At the HSE06 level, Cu2BeSiSe4 [I-4] shows a computed least direct gap of 2.37 eV.

At the HSE06 level, K2PdH4 [I4/mmm] shows a computed least direct gap of 3.91 eV.

According to HSE06, TaSbO3 [C2/m] has a computed least direct gap of 1.29 eV.

At the r2SCANh level, LiSrSb [Pnma] shows a computed least direct gap of 1.44 eV, a density of 4.36 g/cm³ and an energy above competing phases of -80 meV/atom.